Crystal & Symmetry & Theory & Strain at the best match to 4H-SiC(0001) that keeps its symmetry [%] & Smallest cell that fits 4H-SiC(0001) within 2% [Å²] & Strain at the best simple match to 4H-SiC(0001) that keeps its symmetry [%] & Strain at the best simple match to 4H-SiC(0001) [%] \\
\hline
perovskite-type rubidium tantalate & - & DFT (r2SCAN) & 6.5 & 164 & 6.5 & 6.5 \\
TiP & P63/mmc & DFT (r2SCAN) & 1.6 & 33 & 12.0 & 12.0 \\
rock-salt ThC & Fm-3m & DFT (r2SCAN) & 6.3 & 82 & 18.9 & 14.8 \\
Ba3(AsO4)2 & R-3m & DFT (r2SCAN) & 6.4 & 205 & 6.4 & 6.4 \\